{"formula": "RbVB2O6", "sg": "Cc", "case": "metal: Li", "xc": "r²SCAN", "reduction potential vs. Li [V]": 2.92, "Q_red (first step, Li uptake) [mAh/g]": 53}